Calculated properties

amorphous InGaZnO₄, O atom (bonded to 3 In, 1 Ga and 1 Zn; 2.63 Å from the defect) at interstitial H (charge -1; as H on metal; nearest metals Zn at 1.7 Å, In at 1.9 Å, Zn at 2.4 Å, In at 3.1 Å and Ga at 3.5 Å) / r2SCAN meta-GGA (remark: not checked against measurements; a learned potential made the glass; usually not the lowest form at this charge; without the cell's charged background, about 0.2 eV higher per unit of positive charge; with the core hole its sign may differ) / initial-state O 1s core-level shift (CLS) from the mean O binding energy in the defect-free film: -0.22 eV / initial-state ΔBE(O 1s) vs. the same atom without the defect: -0.31 eV